Calculated properties

Formula; Symmetry; Theory; Plasma energy [eV]; Root-mean-square Fermi velocity [×10⁵ m/s]; ρ0 × λ [×10⁻¹⁶ Ω m²]; Smallest principal plasma frequency [eV]; Maximum plasma frequency [eV]; ρλ product along the best axis [×10⁻¹⁶ Ω m²]
W3RhB3 (tungsten rhodium boride); Cmcm, #63; DFT-r2SCAN; 3.54; 3.43; 15.5; 2.93; 4.27; 11.2
Y-Ni-Ga-Al compound Y2Ni4Ga3Al; P-4m2, #115; DFT-r2SCAN; 4.56; 4.14; 11.0; 3.58; 4.98; 9.19